Computed values

Compound, Space group, System, Method, WF [eV]
Ir2Rh, P4/mmm, "(110) surface, 7.6 Å film", rev-vdW-DF2, 5.73